Simulation summary

When double perovskite Ba2ScNbO6 is calculated with DFT (PBE), the calculated smallest valence-to-conduction band gap at the same k-point is 2.816 eV.